compound & symmetry & theory & remark & result \\
\hline
Y9Zn2Ga & Cmmm & r²SCAN & - & mean interatomic distance between gallium and its 8 nearest neighbouring atoms 3.079 Å \\
Co3IrAl3Ga & Pmmm & r²SCAN & - & mean interatomic distance between gallium and its 8 nearest neighbouring atoms 2.484 Å \\
Ni6Cu4AlGa & C2/m & PBEsol & - & mean interatomic distance between gallium and its 8 nearest neighbouring atoms 2.423 Å; mean interatomic distance between aluminum and its 8 nearest neighbouring atoms 2.431 Å \\
ordered Fe8In0.5Ga0.5 & C2/m & PBEsol & - & mean interatomic distance between gallium and its 8 nearest neighbouring atoms 2.515 Å; mean interatomic distance between indium and its 8 nearest neighbouring atoms 2.561 Å \\
Li8Rh4Al3Ga & P-43m & r²SCAN & doubtful: two programs disagree under PBEsol & mean interatomic distance between gallium and its 8 nearest neighbouring atoms 2.561 Å \\